First-principles data

| compound | space group | method | average nearest-neighbor distance at the 4-coordinate Sb site [Å] |
|---|---|---|---|
| monoclinic Al1 Ga2 In3 Sb6 | Cm | DFT-r2SCAN | 2.752 |
| monoclinic Al1 In2 P5 Sb2 | Cm | DFT-PBEsol | 2.558 |
| monoclinic Al2 Ga1 In1 Sb4 | Pm | DFT-PBE | 2.740 |
| monoclinic Ga1 In2 N6 Sb3 | Cm | DFT-PBEsol | 2.389 |
| monoclinic Au1 Sb4 | C2/c | DFT-r2SCAN | 2.941 |
| monoclinic Ba1 Ca1 Mg4 Sb4 | P2/m | DFT-PBEsol | 2.872 |
| monoclinic Al4 Ga4 N7 Sb1 | Cm | DFT-PBEsol | 2.483 |
| monoclinic Ni1 S3 Sb1 | C2/m | rev-vdW-DF2 | 2.686 |
| In2GaAlSb4 | Pm | DFT-PBE | 2.784 |
| monoclinic Al1 Ga2 In1 Sb4 | Cm | DFT-PBEsol | 2.698 |
| monoclinic As1 Ga2 In1 Sb2 | Cm | DFT-r2SCAN | 2.710 |
| In3Al5Sb8 | Cm | DFT-PBEsol | 2.724 |
| SbAl3PAs3 | Pm | DFT-PBEsol | 2.749 |
| monoclinic Al1 Ga1 N3 Sb1 | Cc | DFT-PBEsol | 2.395 |
| monoclinic Al1 Ga5 Sb6 | Cm | DFT-PBE | 2.693 |
| monoclinic Al1 Ga1 N1 Sb1 | Pc | DFT-PBE | 2.870 |